{"formula": "aluminum nitride (AlN)", "case": "Ta substituting for Al (Ta_Al), total spin moment of 2 μB in the 0 charge state and 3 μB in the -1 charge state", "xc": "DD-r²SCAN", "mass-weighted displacement ΔQ between the charge states (0/-1) [amu^½ Å]": 5.10, "largest displacement of an atom between the charge states (0/-1) [Å]": 0.34}
{"formula": "zinc-blende SiGe", "case": "vacancy-H pair (V_Ge–Hᵢ), atomically ordered alloy, net magnetization 1 μB/cell (q = 0), 0 μB/cell (q = -1)", "xc": "HSE", "remark": "the same atoms are lower as another defect; the spin is unsure", "mass-weighted displacement ΔQ between the charge states (0/-1) [amu^½ Å]": 5.54, "largest displacement of an atom between the charge states (0/-1) [Å]": 0.50}
{"formula": "α-alumina", "case": "Mn substituting for Al (Mn_Al), total spin moment of 3 μB in the +1 charge state and 4 μB in the 0 charge state", "xc": "HISS", "mass-weighted displacement ΔQ between the charge states (+1/0) [amu^½ Å]": 1.49, "largest displacement of an atom between the charge states (+1/0) [Å]": 0.19}
{"formula": "β-silicon nitride", "case": "vacancy-H pair (V_N–Hᵢ), N site with Si coordination number 3 and average bond distance 1.74 Å, supercell moment 1 μB for charge -1, 0 μB for charge -2, metastable atomic arrangement for charge -2", "xc": "r²SCAN", "remark": "one charge is never the lowest (negative U)", "mass-weighted displacement ΔQ between the charge states (-1/-2) [amu^½ Å]": 1.68, "largest displacement of an atom between the charge states (-1/-2) [Å]": 0.17}
{"formula": "4H-SiC", "sg": "P63mc", "case": "Al on Si's site next to interstitial H, on the quasi-cubic site of Si, net spin 1 μB at charge -1 and 0 μB at charge -2", "xc": "DD-r²SCAN", "remark": "one charge is never the lowest (negative U); the pair isn't bound at some charges", "mass-weighted displacement ΔQ between the charge states (-1/-2) [amu^½ Å]": 1.13, "largest displacement of an atom between the charge states (-1/-2) [Å]": 0.25}
{"formula": "A-lanthanum oxide", "case": "Cu substituting for La (Cu_La), total spin moment of 1 μB in the +1 charge state and 0 μB in the 0 charge state", "xc": "HSE", "remark": "it has rearranged away from the named sites; the same atoms are lower as another defect", "mass-weighted displacement ΔQ between the charge states (+1/0) [amu^½ Å]": 3.72, "largest displacement of an atom between the charge states (+1/0) [Å]": 0.21}
{"formula": "antiferrodistortive strontium titanate", "case": "Os substituting for Ti (Os_Ti), total spin moment of 2 μB in the 0 charge state and 1 μB in the -1 charge state", "xc": "DD-r²SCAN", "remark": "depends on the cell's size; may include a distortion of the host itself", "mass-weighted displacement ΔQ between the charge states (0/-1) [amu^½ Å]": 1.49, "largest displacement of an atom between the charge states (0/-1) [Å]": 0.07}
{"formula": "α-quartz silica", "sg": "P3₂21, #154", "case": "C-F pair (C_Si–F_O), overall spin moment 0 μB when the defect charge is +1, 1 μB when it is 0, metastable arrangement when it is +1", "xc": "HSE", "remark": "it has rearranged away from the named sites", "mass-weighted displacement ΔQ between the charge states (+1/0) [amu^½ Å]": 2.23, "largest displacement of an atom between the charge states (+1/0) [Å]": 0.27}
{"formula": "m-hafnium oxide", "case": "Nb-Si pair (Nb_Hf–Si_Hf), overall spin moment 1 μB when the defect charge is 0, 2 μB when it is -1, metastable arrangement when it is 0", "xc": "r²SCAN", "mass-weighted displacement ΔQ between the charge states (0/-1) [amu^½ Å]": 1.45, "largest displacement of an atom between the charge states (0/-1) [Å]": 0.10}
{"formula": "gallium nitride (GaN)", "case": "Ge-vacancy pair (Ge_Ga–V_Ga), total spin moment of 2 μB in the 0 charge state and 1 μB in the -1 charge state", "xc": "HSE", "mass-weighted displacement ΔQ between the charge states (0/-1) [amu^½ Å]": 1.66, "largest displacement of an atom between the charge states (0/-1) [Å]": 0.11}